cubic NaBaTiBiO₆ [F4̄3m] was studied in GGA-PBE, where its calculated lowest direct bandgap equals 0.307 eV.
orthorhombic ordered LiTa₀.₅Nb₀.₅O₃ [Amm2] (biaxially strained by +0.75% in the (100) plane) was studied in HSE06@PBE, where its calculated lowest direct bandgap equals 5.481 eV.
α-GeTe [R3m] was studied in r²SCAN, where its calculated lowest direct bandgap equals 0.819 eV.
Within PBE0@PBE, tetragonal CaPbTe₂ [P4/mmm] (+2.4% (001) biaxial strain, out-of-plane dimension fixed) is found to have a calculated lowest direct bandgap of 2.083 eV.
Within GGA-PBE, rhombohedral ScInGa₂O₆ [R3] (biaxially strained by +0.75% in the (0001) plane) is found to have a calculated lowest direct bandgap of 2.900 eV.
trigonal ordered In₀.₅Al₀.₅N [P3m1] was studied in PBE0@PBE, where its calculated lowest direct bandgap equals 2.381 eV. In the lab, In0.5Al0.5N (alloy, wurtzite, P63mc) shows an optical gap of 2.56 eV (film, sputtered on sapphire, degenerate n-type 10^20-10^21 cm-3, Burstein-Moss shifted).
SnSiGe2O8 [P2/m] (+2.25% shear strain between [001] and [010]) was studied in LDA, where its calculated lowest direct bandgap equals 2.059 eV.
tetragonal LiBiTi₂O₆ [P4/mmm] was studied in GGA-PBEsol, where its calculated lowest direct bandgap equals 2.260 eV.
tetragonal BaPbZr₂O₆ [I4mm] was studied in LDA+U, where its calculated lowest direct bandgap equals 3.228 eV.
A 2D sheet of ordered In₀.₅Ga₀.₅Se (under an in-plane biaxial strain of +1.5%) was studied in HSE06+D3(BJ), where its calculated lowest direct bandgap equals 2.345 eV.
Within GW (G₀W₀@PBE), α-LiGaO2 [R-3m] is found to have a calculated lowest direct bandgap of 6.333 eV. When LiGaO2 (Pna21) is measured, the band gap is 5.2 eV.
GaAs (ε_[001] = -3%, uniaxial) was studied in GW (G₀W₀@LDA) (remark: doubtful: a single step from semilocal orbitals may not be sound here), where its calculated lowest direct bandgap equals 0.385 eV. When unstrained GaAs (ZnS type, F-43m) is measured, the band gap is 1.35 eV (298 K).
monoclinic TaVO₅ [Pm] (under 10 GPa pressure) was studied in GW (G₀W₀@PBE), where its calculated lowest direct bandgap equals 2.674 eV.
rhombohedral YSc₂In₂N₅ [R3̄m] was studied in GGA-PBE, where its calculated lowest direct bandgap equals 1.825 eV.
Within HSE06@PBE, a 2D sheet of ordered W₀.₇₅Mo₀.₂₅S₂ (uniaxially strained in-plane by +2%, normal to a shortest lattice vector, remaining dimensions unchanged) is found to have a calculated lowest direct bandgap of 2.263 eV.
Within GW (G₀W₀@PBEsol), cubic WO₃ [Pm3̄m] (biaxially strained by +1.5% in the (001) plane) is found to have a calculated lowest direct bandgap of 2.082 eV. When unstrained WO3 (P21/c) is measured, the smallest direct gap is 3.5 eV (direct optical gap, photoelectrochemical).